Calculated properties

Mg$_{10}$Hg$_{2}$B$_{18}$O$_{39}$ in Cm / r²SCAN / enthalpy of formation: -2.61 eV/atom
Pb$_{15}$ZnS$_{32}$ (112) surface in C2 / r²SCAN / surface energy per unit area: 0.24 J m⁻²
Pd2Cu in Immm, (051) surface / r²SCAN / surface energy per unit area: 1.65 J m⁻²
ScTe$_{3}$ (102) surface in P2$_{1}$/m / r²SCAN+D4 (remark: perhaps lowered by a distortion) / surface energy per unit area: 0.20 J m⁻²
Sc$_{3}$CrO$_{6}$ (0001) surface in R$\bar{3}$ / r²SCAN (remark: may be polar) / surface energy per unit area: 1.74 J m⁻²
KInO$_{2}$ in R$\bar{3}$m / r²SCAN / optical dielectric constant calculated with r2SCAN: 3.60
Pd$_{6}$SiAs (110) surface in Pmc2$_{1}$ / r²SCAN / surface energy per unit area: 1.29 J m⁻²
Ru$_{2}$Ir$_{2}$Si$_{3}$As (20$\bar{1}$) surface in P2$_{1}$/c / r²SCAN / surface energy per unit area: 1.75 J m⁻²
CoCu$_{21}$Ge$_{3}$ in Cmcm / r²SCAN / calculated density: 9.05 g/cm3 / E$_{compound}$ − E$_{competing}$ phases: 35 meV atom⁻¹ / E$_{coh}$ per atom: 3.90 eV/atom / electronic density of states at the Fermi level N(E$_{F}$): 0.31 per eV per atom
monoclinic BaBiO$_{3}$ in C2/m / HSE06 / calculated smallest direct gap: 1.78 eV
CsSn$_{9}$Se$_{18}$ in P$\bar{3}$m1 / r²SCAN+rVV10 / relative area of the most exposed facet family in the Wulff construction: 57 % / Wulff shape flatness: 3.97 / equilibrium crystal shape (ECS) elongation: 1 / 5 nm particle formation energy: -0.418 eV/atom
CuAg5 in C2/m / r²SCAN / net magnetization: 0.00 Bohr magnetons per atom
Sn$_{3}$O$_{2}$F$_{2}$ in P2$_{1}$/c / r²SCAN+rVV10 / net magnetization: 0.00 Bohr magnetons per atom
Hf$_{2}$In$_{3}$B$_{2}$ in P$\bar{6}$m2 / r²SCAN / cell volume per atom: 18.1 Å^3/atom
Si$_{3}$P$_{2}$S$_{3}$ in Fm$\bar{3}$m / r²SCAN / cell volume per atom: 28.8 Å^3/atom
CaSn2Sb2 in R-3m / r²SCAN+rVV10 / calculated density: 5.69 g/cm3 / E$_{coh}$ per atom: 3.41 eV/atom / electronic density of states at the Fermi level N(E$_{F}$): 0.061 per eV per atom